Calculated properties

tetragonal tantalum arsenide (I4_1md, no. 109), -1.5% equibiaxial strain in (001) / DFT (PBE) / V/N: 17.4 A^3/atom